Calculated properties

r2SCAN meta-GGA predicts that AuPd(110) surface (P4/nmm) (8.1 Å thick film) has a density of states within about 0.2 eV of the Fermi energy of 0.948 states/eV per atom.
DFT (PBE) gives the (110) surface of rock-salt TiN (Fm-3m) (6.0 Å film) a density of states within about 0.2 eV of the Fermi energy of 0.551 states/eV per atom.
DFT-LDA predicts that a 2D slab of O1-CoO2 (P-3m1) (3-layer) has a density of states within about 0.2 eV of the Fermi energy of 0.876 states/eV per atom, a spin polarization P close to the Fermi level of -53.01 % and a max. atomic spin moment m_s of 0.675 μB.
PBE+rVV10L predicts that the (001) surface of rock-salt HfN (Fm-3m) (9.1 Å film) has a density of states within about 0.2 eV of the Fermi energy of 0.455 states/eV per atom.
vdW-DF-cx gives a 2D slab of SnVS4 (P2/m) (1L) a density of states within about 0.2 eV of the Fermi energy of 0.431 states/eV per atom, a spin polarization P close to the Fermi level of 55.57 % and a max. atomic spin moment m_s of 0.764 μB.
DFT-LDA gives a thin film exposing the (001) face of PtCo (roughly 9 Å in thickness, a {311} face of the cubic parent, outermost platinum substituted with palladium) a density of states within about 0.2 eV of the Fermi energy of 1.364 states/eV per atom, a spin polarization P close to the Fermi level of -72.87 % and a max. atomic spin moment m_s of 1.887 μB.
DFT-LDA predicts that L12 FeNi3(111) surface (6.0 Å thick film) has a density of states within about 0.2 eV of the Fermi energy of 0.990 states/eV per atom and a max. atomic spin moment m_s of 2.825 μB.
DFT (PBEsol) predicts that the (100) surface of ZrPtSi2 (Pmn21) (8.1 Å film) has a density of states within about 0.2 eV of the Fermi energy of 0.382 states/eV per atom.